Calculated properties

Calculations on a Si atom (bonded to 2 O and 2 C; one of 4 alike) of gaseous octamethylcyclotetrasiloxane (OMCTS) (in the isolated-molecule limit) with PBEsol ΔSCF on r2SCAN+rVV10 geometries yield a Si 2p3/2 ionization potential (IP, relative to vacuum, aligned to one experimental line) of 106.79 eV and a silicon 2p3/2 core-electron binding energy shift (ΔCEBE) from Si bonded to 4 H in gaseous SiH$_4$ of -0.31 eV.
Calculations on a Ga atom (bonded to 5 O; 3.96 Å from the defect) at an O vacancy (charge +2; the missing O was bonded to 3 Ga; nearest metals Ga at 2.3 Å, Ga at 2.4 Å, Ga at 2.7 Å, Ga at 3.0 Å and Ga at 3.3 Å) in Ga$_2$O$_3$ with an amorphous structure with DFT-r2SCAN (remark: not checked against measurements; a learned potential made the glass; without the cell's charged background, about 0.2 eV higher per unit of positive charge; with the core hole its sign may differ) yield a Ga 1s binding energy shift without final-state effects, relative to the Ga average in the defect-free film of 0.77 eV and an initial-state ΔBE(Ga 1s) vs. the same atom without the defect of -0.15 eV.
With ωB97M-V//r2SCAN+rVV10, we obtain for the reaction O-H* + Ru(EtCp)2 → O-Ru(EtCp)* + EtCpH (Ru(EtCp)2 = bis(ethylcyclopentadienyl)ruthenium) at a full inhibitor layer of pivalic acid (bound by tBuCOOH + OH* → C5H9O2* + H2O; 2.8 per nm²), less one molecule per cell, on amorphous SiO2 with 4.1 OH per nm² (1.45 nm² cell) (remark: not checked against measurements; an unconfirmed saddle; one patch of a glass that a learned potential made; the slab has a lower form) an E$_{TS}$ − E(separated reactants) of 1.25 eV and a surface reaction barrier starting from the adsorbed state of 2.33 eV.
Calculations on Ge-Si bond oxidation in an aqueous medium with H$_2$O$_2$ as the oxidizing agent (SiGe represented by a Ge(SiH$_3$)(OH)$_2$-SiH$_3$ cluster) (2 extra explicit H2O, [etchant] = 1 M, multistep oxidation pathway) with PBE0-D3(BJ)/SMD//B3LYP-D4 (remark: this method missed its lab check; the change with temperature is unreliable; ωB97M-V's barriers for Ge and SiGe are far above those from measured etch rates) yield a decadic logarithm of the Eyring–Polanyi rate per bond in s⁻¹ at 80 °C with etchant at 1 mol dm⁻³ of -0.4.
Calculations on perovskite SrTiO$_3$ with 1 V_Ti + 2 V_O per 4 f.u. (lowest-energy config. found, stress σ = 0) with DFT-PBEsol (remark: not checked against measurements) yield an energy relative to 0.75 perovskite SrTiO3 + 0.25 rock-salt SrO of 547.5 meV per formula unit.
Calculations on an O atom (bonded to 1 Ga and 3 Zn; 3.08 Å from the defect) at an O vacancy holding one H (charge +1; as H on metal; the missing O was bonded to 1 Ga and 2 Zn; nearest metals Ga at 1.7 Å, Zn at 1.9 Å, Zn at 2.9 Å, Ga at 3.4 Å and Zn at 3.4 Å) in amorphous In-Ga-Zn-O (In:Ga:Zn = 1:1:4) with DFT-r2SCAN (remark: such values missed their lab check; a learned potential made the glass) yield an electric quadrupole coupling constant C_Q of the O-17 nucleus of -3.00 MHz and an EFG asymmetry parameter η of 0.63.
Calculations on CoH(PF$_3$)$_2$* dissociation into CoH(PF$_3$)* and PF$_3$* on Co(0001) with optB88-vdW//rev-vdW-DF2 (remark: this method puts whole depositions too far uphill; a ligand is bound by another atom than usual) yield a Δ$_r$E for separately adsorbed species of -0.26 eV.
With ωB97M-V/SMD//B3LYP-D4 with no outer waters, we obtain for the substitution step from [Hf(HO$_2$)(OH)$_3$(H$_2$O)$_2$] + H$_2$O$_2$ to [Hf(HO$_2$)$_2$(OH)$_2$(H$_2$O)$_2$] + H$_2$O in water (ligand, in any protonation state: peroxide) (remark: not checked against measurements, and ωB97M-V/SMD's mean absolute error on binding constants is 8.1 log units) a log_10 K (25 °C) of -1.0 and a standard molar Gibbs energy of reaction at 25 °C of 5.5 kJ mol⁻¹.